Formula	Symmetry	Case	Theory	Remark	Result
Ba2Ti4O9F2	C2/m	F on O's site, site 4i at 0.12 0 0.35	DD-RSH-CAM	further charges may be stable	transition level below conduction band (+1/0) 1.35 eV
1:2 ordered perovskite Ba$_3$MgNb$_2$O$_9$	-	substitutional terbium on the barium site (Tb$_{\mathrm{Ba}}$), 1a position with (x, y, z) = (0, 0, 0)	r²SCAN with HSE06 band edges	further charges may be stable; 4f levels left out	transition level below conduction band (+1/0) 0.33 eV
In–Ga–Zn–O glass (14.3 at.% In, 14.3 at.% Ga, 14.3 at.% Zn and 57.1 at.% O)	-	substitutional phosphorus on the gallium site (P$_{\mathrm{Ga}}$), arithmetic mean over sites	DFT-HSE06	this method failed its lab check; a learned potential made the glass; only 2 of 6 sites gave a value	transition level below conduction band (+1/0) -0.14 eV
scheelite-type O$_4$ScV	-	vanadium on the scandium site	r²SCAN with HSE06 band edges	-	transition level below conduction band (0/-1) 0.57 eV
BGa$_7$N$_8$	Cm	nitrogen self-interstitial (N$_{\mathrm{i}}$)	r²SCAN with HSE06 band edges	further charges may be stable	transition level below conduction band (-1/-3) 0.18 eV
apatite-type FO$_{12}$Sr$_5$V$_3$	-	oxygen vacancy (Vac$_{\mathrm{O}}$), 6h site at (0.53, 0.13, 0.25)	DD-RSH-CAM	further charges may be stable	transition level below conduction band (+2/+1) 3.67 eV
K3Cd2SbO6	C2/m	W on Sb's site	r²SCAN with HSE06 band edges	further charges may be stable	transition level below conduction band (+1/0) 0.35 eV
O$_4$PTb	I4$_1$/amd	terbium self-interstitial (Tb$_{\mathrm{i}}$)	r²SCAN with HSE06 band edges	4f levels left out	transition level below conduction band (-1/-3) 1.86 eV